Calculated properties

Within GAM, substitutional Pb on the Sb site (PbSb) (next to 1 Co, 1 Rh and 2 Sb) in Co₃RhSb₁₂ (No. 148) (1 in 24) is found to have a theoretical energy gap between occupied and unoccupied states of 0.000 eV.
Bi substituting for Sn in antiperovskite Ca3SnO (Pm-3m) (1 in 8) was studied in GGA-PBEsol, where its theoretical energy gap between occupied and unoccupied states equals 0.000 eV.
Cd₆S₄SeTe (No. 1) was studied in WC, where its theoretical energy gap between occupied and unoccupied states equals 0.162 eV.
Ga₂In₅N₇ (No. 119) was studied in LDA, where its theoretical energy gap between occupied and unoccupied states equals 0.035 eV.
Substitutional Cd on the Nb site (CdNb) in monoclinic aluminum niobate (25% Cd) was studied in HSE06, where its theoretical energy gap between occupied and unoccupied states equals 2.391 eV, its total spin moment per cell equals 3 μB and its largest local magnetic moment (spin contribution) equals 1.034 μB.
Within HSE06, substitutional Sb on the Cd site (SbCd) (site 1 of 3) in HgCd₃Se₃Te (No. 156) (16.7% Sb) is found to have a theoretical energy gap between occupied and unoccupied states of 0.000 eV.
Within HSE06, a neutral Sn-on-S antisite in Pb3SnSSe3 (Amm2) (32-atom cell) is found to have a theoretical energy gap between occupied and unoccupied states of 0.000 eV.
Within SG4, substitutional Si on the As site (SiAs) in AlIn₂As₂Sb (No. 119) (1 in 10) is found to have a theoretical energy gap between occupied and unoccupied states of 0.000 eV.
Within SG4, Cl substituting for Se (next to 1 Pb and 5 Sn) in PbSnSe2 (P4/nmm) (25% Cl) is found to have a theoretical energy gap between occupied and unoccupied states of 0.000 eV.
A neutral vacancy on the Hg sublattice (VHg) (site 1 of 4) in Hg₂BeTe₃ (No. 156) (36-atom cell) was studied in HSE06, where its theoretical energy gap between occupied and unoccupied states equals 0.000 eV and its largest local magnetic moment (spin contribution) equals 0.039 μB.
Within r2SCAN0, a neutral Zr-on-Ru antisite defect (ZrRu) in SnRu₂Zr (No. 123) (32-atom cell) (remark: doubtful: the moment doesn't fit the electron count, so bands are partly filled on this k-mesh) is found to have a theoretical energy gap between occupied and unoccupied states of 0.000 eV, a total spin moment per cell of 1 μB and a largest local magnetic moment (spin contribution) of 0.581 μB.
Within HSE06, substitutional Pb on the Zn site (PbZn) in chalcopyrite zinc silicon phosphide (No. 122) (1 in 8) is found to have a theoretical energy gap between occupied and unoccupied states of 0.000 eV and a largest local magnetic moment (spin contribution) of 0.000 μB.
Within GGA-PBEsol, a neutral Se-on-Bi antisite defect (SeBi) (site 1 of 2) in Bi₄Pb₇Se₁₃ (No. 2) (48-atom cell) is found to have a theoretical energy gap between occupied and unoccupied states of 0.000 eV.
Substitutional Hg on the Tl site (HgTl) in thallium cadmium chloride (TlCdCl₃) (No. 74) (1 in 6) was studied in DD-RSH-CAM, where its theoretical energy gap between occupied and unoccupied states equals 2.200 eV, its total spin moment per cell equals 1 μB and its largest local magnetic moment (spin contribution) equals 0.531 μB.
Substitutional Ga on the In site (GaIn) in InSbSnS (No. 160) (1 in 8) was studied in r²SCAN, where its theoretical energy gap between occupied and unoccupied states equals 0.000 eV.
Ge substituting for As in AsOF (P21/c) (1 in 8) was studied in GW (G0W0 from r2SCAN), where its theoretical energy gap between occupied and unoccupied states equals 3.542 eV.
Within optPBE-vdW, a neutral Si-on-Ge antisite defect (SiGe) (next to 4 Si) in ordered Sn₀.₃₇₅Ge₀.₂₅Si₀.₃₇₅ (No. 156) (32-atom cell) is found to have a theoretical energy gap between occupied and unoccupied states of 0.000 eV.
A neutral vacancy on the Hf sublattice (VHf) (site 1 of 4) in TiHf₄S₄Se₆ (No. 156) (45-atom cell) was studied in r2SCAN+D3(BJ), where its theoretical energy gap between occupied and unoccupied states equals 0.000 eV.
RuLa₂SrO₆ (No. 148) was studied in GW (G0W0 from r2SCAN), where its theoretical energy gap between occupied and unoccupied states equals 1.408 eV.
Substitutional Co on the Au site (CoAu) in InAuBa₂O₄ (No. 123) (1 in 4) was studied in DD-r2SCANH, where its theoretical energy gap between occupied and unoccupied states equals 2.790 eV, its total spin moment per cell equals 2 μB and its largest local magnetic moment (spin contribution) equals 1.930 μB.
A neutral vacancy on the P sublattice (VP) (site 1 of 2) in In₇P₂As₄Sb (No. 160) (42-atom cell) was studied in r²SCAN, where its theoretical energy gap between occupied and unoccupied states equals 0.000 eV.
Within AM05, a neutral Sn-on-Bi antisite defect (SnBi) in BiSn₂SbSe₅ (No. 8) (36-atom cell) is found to have a theoretical energy gap between occupied and unoccupied states of 0.000 eV.
Within r2SCAN+rVV10, Fe substituting for Cu in chalcopyrite CuInSe2 (I-42d) (12.5% Fe) is found to have a theoretical energy gap between occupied and unoccupied states of 0.000 eV.
Sb substituting for Pb (site 1 of 2) in Pb3CdSn2S6 (P-1) (1 in 9) was studied in r²SCAN, where its theoretical energy gap between occupied and unoccupied states equals 0.000 eV.